Calculated properties

crystal  space group  case  method  remark  result
Au3SbBi2  -  (100) film, approximately 14 Å in thickness, {11-20}-oriented in the parent hexagonal frame, arsenic in place of the outermost bismuth  HSE06  doubtful: this k-mesh is coarse for a metal  workfunction 4.93 eV
Cs2SiH6  Fm-3m  -  PBEsol  -  mean atomic volume 16.2 Å3/atom
Li2NbVSe4  P-6m2  (11-20)-oriented surface, thickness t = 8.6 Å  HSE12s  doubtful  calculated energy gap 0.21 eV
T′-La2CuO4  I4/mmm  Pb substituting for Cu, 1 in 5  PBEsol  -  DOS within ~0.4 eV of EF 0.111 states/eV per atom
zinc-blende MgSe  F-43m  -  r²SCAN  -  polycrystalline shear modulus in the Voigt-Reuss-Hill approximation 17.96 GPa; VRH-averaged elastic modulus E 48.15 GPa; single-crystal elastic constant C11 63.84 GPa; single-crystal elastic constant C12 43.71 GPa; single-crystal elastic constant C44 26.45 GPa; ν_VRH 0.341
VPt2Pd6  Fmmm  (100)-oriented surface, thickness t = 5.8 Å  HSE06  doubtful: it includes the strain energy of another functional's geometry  surface formation energy 1.72 J m-2
SrPb2Te3  P-3m1  (10-10)-oriented surface, thickness t = 11.9 Å  HSE06  -  electron affinity (EA) 3.89 eV
FeSi-type PtAl  -  vanadium substitutional on Al, site fraction 1/32  MS-PBEl  -  DOS within ~0.4 eV of EF 0.187 states/eV per atom
ZrIrCuAl  F-43m  (110)-oriented surface, thickness t = 4.4 Å  PBEsol  -  calculated energy gap 0.00 eV
SrCo2N2  I4/mcm  (100)-oriented surface, thickness t = 9.0 Å  HISS  doubtful: it includes the strain energy of another functional's geometry  surface formation energy 1.69 J m-2
Cd3SnTe4  I-42m  neutral Cd-on-Sn antisite, 32-atom cell  MVS  -  calculated largest eigenvalue gap in the neighborhood of the Fermi level 1.144 eV; calculated ε(lowest unoccupied) − ε(highest occupied) 1.144 eV
Y3Al2  P4/mbm  neutral Al antisite on the Y site (Al_{Y}) (6-fold site), Y-rich limit, 30-atom supercell  PET-OMat-S (machine-learned potential)  -  defect formation energy 2.14 eV
MoSi2-type Au2Al  -  Cr substitutional on Al (Cr_{Al}), site fraction 1/9  HSE06  -  DOS within ~0.4 eV of EF 0.222 states/eV per atom; spin polarisation near the Fermi level 5.45 %; total magnetization of the cell 3.721 Bohr magnetons; largest local spin magnetic moment μ_spin 3.807 Bohr magnetons
Ti3Pt4Si4  C2/m  neutral Pt-on-Ti antisite (13-fold site), 33-atom cell  HSE06  -  DOS within ~0.4 eV of EF 0.340 states/eV per atom
Li3In2  R-3m  (10-11) surface, 3.9 Å film  AM05  -  workfunction 2.32 eV
HfNiGe  P63mc  (11-20)-oriented surface, thickness t = 8.1 Å  WC  -  DOS within ~0.2 eV of EF 0.648 states/eV per atom
Ti3Ir2Ge3  P-62m  (10-10)-oriented surface, thickness t = 12.2 Å  LDA  -  workfunction 4.88 eV
Mn2Fe3Al4  P-3m1  (10-10)-oriented surface, thickness t = 7.1 Å  PBEsol  -  workfunction 4.19 eV
PtNi5Ga2  I4/mmm  neutral missing Ni atom (v_{Ni}) (next to 4 Ga and 8 Ni), vs. pure elements, 32 atoms/cell  r2SCAN+rVV10  doubtful: it includes the strain energy of another functional's geometry  defect formation energy 1.55 eV
FeSi2  Cmce  Ni substitutional on Si (Ni_{Si}) (site 2 of 2), site fraction 1/16  r²SCAN  doubtful: the moment doesn't fit the electron count, so bands are partly filled on this k-mesh  total magnetization of the cell 2.109 Bohr magnetons; largest local spin magnetic moment μ_spin 1.289 Bohr magnetons
La4O  R-3m  Cl substitutional on O (Cl_{O}), site fraction 1/7  MACE-MPA-0 (machine-learned potential)  -  substitution energy 2.84 eV
TaSn2  I4/mcm  neutral Ta antisite on the Sn site (Ta_{Sn}), Sn-rich limit, 24-atom supercell  optPBE-vdW  doubtful: it includes the strain energy of another functional's geometry  defect formation energy 0.94 eV
Pt2Zn4AlSi  -  (11-20) film, ≈10-Å-thick layer with the outermost Pt substituted by Ni, indices in the ordered crystal's lattice basis  r²SCAN  -  calculated energy gap 0.00 eV
RbLuO2  P63/mmc  neutral missing Lu atom (v_{Lu}), periodic cell with 32 atoms  r2SCAN+D3(BJ)  -  calculated largest eigenvalue gap in the neighborhood of the Fermi level 3.780 eV; calculated ε(lowest unoccupied) − ε(highest occupied) 0.000 eV